Calculated properties

dissociation of adsorbed SiH₂I₂ into adsorbed SiH₂I and I on CH₂CHCH₂-precovered Co/Si-terminated CoSi(100) (3.4 CH₂CHCH₂/nm²), 1.17 nm² cell; harmonic transition-state theory on r2SCAN+rVV10//rev-vdW-DF2 (remark: the same calculation in rev-vdW-DF2 missed its lab check on clean surfaces' barriers; the layer rearranges into a higher form than its reference, and a lower one may exist; the barrier may be too high, as the path starts above the reactants' lowest state; the slab's lower magnetic state isn't used); log10 of the backward rate constant in site⁻¹ s⁻¹ at 300 °C and unit coverages -3.0
the gas-phase protolysis NiCp2 + CH3CH2OH → Ni(CH3CH2O)Cp + CpH; PW6B95-D3(BJ)//ωB97X-D3(BJ) (remark: the same calculation in ωB97M-V missed its lab check on activation energies); activation enthalpy ΔH‡ at 298 K for the triplet pathway from isolated reactants 98.3 kJ/mol
amorphous InGaZnO₄ with a low mass density of 5.24 g cm⁻³, O atom (neighbours Ga at 1.84 Å (which has 4 O), In at 2.08 Å (5 O), In at 2.18 Å (5 O)), defect-free, quenched sample 6, 1 eV broadening, energy scale calibrated to ZnO's measured peak; r2SCAN with a full core hole (remark: not checked against measurements; a learned potential made the glass); absolute height of the 1st of 3 peaks in the oxygen K-edge absorption spectrum 1.08 Mb; σ_peak (O K-edge, 2nd of 3 peaks) 1.10 Mb; absolute height of the 3rd of 3 oxygen K-edge absorption peaks 0.47 Mb
reaction Ru(dmpd)2(g) + 13 O3(g) → Ru(s) + 14 CO2(g) + 11 H2O(g), dmpd: 2,4-dimethylpentadienyl; optB88-vdW//rev-vdW-DF2 (remark: this method missed its lab check, putting depositions too far uphill); electronic contribution to the reaction energy -98.49 eV; thermodynamic driving force as ΔG of reaction at 200 °C, each gas at 1 bar -105.43 eV; thermodynamic driving force as ΔG of reaction at 300 °C, each gas at 1 bar -106.98 eV; thermodynamic driving force as ΔG of reaction at 400 °C, each gas at 1 bar -108.51 eV
amorphous ternary oxide containing indium and zinc in a mole ratio of 1 to 5, O atom (bonded to 2 In and 2 Zn; 3.79 Å from the defect) at an O vacancy (charge 0; the missing O was bonded to 1 In and 3 Zn; nearest metals Zn at 1.5 Å, Zn at 2.0 Å, Zn at 2.4 Å, In at 2.5 Å and Zn at 3.1 Å); HSE06 on r2SCAN geometries (remark: such values missed their lab check; a learned potential made the glass); C_Q(¹⁷O) 2.08 MHz
hydroxylated monoclinic HfO2(-111), with 2.3 terminal OH and 2.3 bridging OH per nm², surface Hf atom (bonded to 6 O, and to Br of the adsorbate; 1.8 Å below the adsorbate-free surface's top heavy atom) beside the adsorbed product of the step O-HfBr3* + H2O → O-HfBr2(OH)* + HBr (earlier: HfBr4 binds at O-H and loses Br as HBr), coverage 0.76 per nm²; r2SCAN on r2SCAN+rVV10 geometries (remark: the product may have lower forms); Bader charge on Hf in the ground state 2.63 e; Bader charge of Hf with the core hole (hole charge included) 2.75 e
α-cristobalite SiO₂(101) surface with 4.9 single silanol groups per nm², band of the antisymmetric deformation of CH3 bonded to O (2 modes per cell) at the reacting site after the step O-H* + Hf(MeCp)2Me(OMe) → O-Hf(MeCp)Me(OMe)* + MeCpH, 1.6 nm² cell; r2SCAN+rVV10 (remark: such values missed their lab check in r2SCAN+rVV10; the product may have lower forms); harmonic freq. (intensity-weighted avg.) 1484 cm⁻¹; harmonic frequency of the deuterated isotopologue (D replacing H) 1070 cm⁻¹
wurtzite GaN (space group P6₃mc, #186), Ga vacancy complexed with Fe replacing Ga, net spin 6 μB at charge -2 and 5 μB at charge -3, in a metastable form at charge -3; DFT-r2SCAN (remark: the spin is unsure); generalized coordinate change ΔQ, charge states -2/-3 1.40 amu^½ Å; ΔR_max between charge states -2 and -3 0.08 Å
an intermediate of the gas-phase ligand exchange W(CH3)6 + Zn(C2H5)2 → W(C2H5)(CH3)5 + Zn(C2H5)(CH3), singlet, with both the old and the new bonds; ωB97X-D3(BJ); tungsten–carbon distance for the bond that the reaction cleaves 2.35 Å; Mayer bond order of the W–C bond broken in the reaction 0.75; zinc–carbon distance for the bond that the reaction cleaves 2.18 Å; Mayer bond order of the Zn–C bond broken in the reaction 0.35; d(W–C) for the bond formed by the reaction 2.42 Å; W-C Mayer bond order (bond formed by the reaction) 0.66
monoclinic ZrO₂ (space group P2₁/c, #14), Ir replacing Zr, net spin 4 μB at charge +3 and 3 μB at charge +2; DFT-HSE06 (remark: the spin is unsure; the host also self-traps holes; such barriers missed their lab check, and real ones can be far lower); classical activation energy for hole capture at charge +2, from the CC diagram 0.15 eV
Al(CH₃)₂ on Al-terminated θ-CuAl₂(001) at an hfac precoverage of 2.2 per nm², 1.83 nm² cell, hfac: hexafluoroacetylacetonate; RPBE//rev-vdW-DF2 (remark: the same calculation in rev-vdW-DF2 missed its lab check on clean surfaces; the layer rearranges into a lower form than its reference; the layer has a lower arrangement that the search missed; the search may have missed a lower arrangement of the layer; the clean surface's cell may differ in width); ΔΔE_ads vs. clean surface (positive = weaker binding) 0.48 eV
gaseous nPrCOOH, name: butyric acid; binary-encounter-Bethe (BEB) theory on G0W0 levels//ωB97X-D3(BJ) (remark: not checked against measurements); σ_ion (total, electron impact, 12 eV) 0.0783 Å²; σ_ion (total, electron impact, 15 eV) 1.06 Å²; σ_ion (total, electron impact, 20 eV) 3.82 Å²; σ_ion (total, electron impact, 30 eV) 8.31 Å²; σ_ion (total, electron impact, 50 eV) 12.4 Å²; σ_ion (total, electron impact, 70 eV) 13.5 Å²
wurtzite AlN (space group P63mc), Ti on Al's site next to Y on Al's site, charge 0, spin 1/2, about Cs symmetry, nucleus: Ti with 4 N at 1.96 to 2.05 Å, part of the defect and with the most spin; DD-PBE0 on HSE06 geometries (remark: not checked against measurements); C_Q(⁴⁷Ti) -28.0 MHz
cyclo[C(CH₃)N(CH₃)SiHN(CH₃)] adsorbed on Ni/Si-terminated NiSi(010) (axes b < a < c); RPBE//rev-vdW-DF2 (remark: the same calculation in rev-vdW-DF2 missed its lab check); formation energy relative to CH₄(g), NH₃(g), SiH₄(g) and H₂(g) 4.78 eV
rhombohedral AlLaO₃, interstitial Ta; DD-RSH-CAM (remark: a lower state may be missing; the guest may have taken a host atom's site; an unsure finite-size correction; this method missed its lab check on levels); PL band width W(300 K) for hole capture by the +4 state 0.64 eV
reaction Al(C2H5)(Cp)* → Al(C2H5)* + (Cp)* on Al-terminated Ni2Al3(10-11); RPBE//rev-vdW-DF2 (remark: this method puts whole depositions too far uphill; an adsorbate's ring lies on the surface, and has nearly left its metal); ΔE_r (each adsorbed species calculated separately) -0.76 eV
α-SnO, O vacancy complexed with N replacing O, charge -1, C1 but nearly C2 symmetry, local vibrational mode: the only one; RPBE at r2SCAN's lattice (remark: its lab check passed, but had no case like this; may lie within the host's longitudinal optical band); vibrational frequency in the harmonic approximation 561 cm⁻¹
ZrHfO₄ (space group Cmmm, #65), Pd replacing Zr; DD-RSH-CAM (remark: a further charge may be stable); upper limit of the stable charge-state range 0.00 e; lowest stable net charge -4 e
initially bare 4H-SiC(11-20), after adsorbing 7.5 Br per nm², removal of one surface atom as SiBr4(g), 1.07 nm² cell; rev-vdW-DF2//r2SCAN+rVV10 (remark: not checked against measurements; an upper bound); removal energy of the most easily removed site found, with surface species providing any ligands 2.38 eV
Y₂O₃ (space group Ia-3, #206), bixbyite-type structure, in tension along [110], other stresses relaxed; DFT-r2SCAN; volume change at 15% tensile strain 5.1 %; volume change at 17.5% tensile strain 6.0 %; volume change at 20% tensile strain 6.9 %
amorphous In-Ga-Zn oxide (In:Ga:Zn = 2:1:3), In atom (bonded to 6 O; to 5 O without the defect; 3.06 Å from the defect) at interstitial H (charge -1; as a hydroxyl; nearest metals Zn at 2.5 Å, In at 2.7 Å, Zn at 2.7 Å, Zn at 2.8 Å and In at 3.1 Å); DFT-r2SCAN (remark: such values missed their lab check, which had only other elements; a learned potential made the glass; metals trap two of the electrons, and in HSE06 such forms are almost never as stable as charge +1; includes a lasting rearrangement of the glass); nuclear quadrupole interaction constant C_Q(¹¹⁵In) 292 MHz; asymmetry parameter η of the electric field gradient tensor 0.36
the reaction Ir(CH2CHCH2)3* → Ir(CH2CHCH2)2(CH2CCH2)* + H* on Ir(111) precovered with 5.6 CO per nm², 1.61 nm² cell; optB88-vdW//rev-vdW-DF2 (remark: the same calculation in rev-vdW-DF2 missed its lab check on clean surfaces' barriers; the barrier may be too low, as DFT didn't follow the whole path); transition-state energy relative to the adsorbed reactant 0.67 eV
reaction Al(CH3)2Cl* → Al(CH3)Cl* + CH3* on Al/Ni-terminated NiAl(110) precovered with 3.0 (EtCp) per nm², 1.64 nm² cell; rev-vdW-DF2 (remark: this method missed its lab check on clean surfaces' barriers; it binds differently on the clean surface; the clean surface's cell may differ in width); change in transition-state energy from the clean surface, with both energies relative to the gas 1.49 eV
unmodified aluminum (111), ordered monolayer of the sulfonic acid C12H26O3S (R-SO3H → RSO3* + ½ H2, R = dodecyl), 4.84 molecules per nm², 1 per cell; rev-vdW-DF2 (remark: this kind of calculation missed its lab check); film thickness from the topmost atom of the uncoated substrate to the topmost atom of the monolayer, ignoring hydrogen 15.5 Å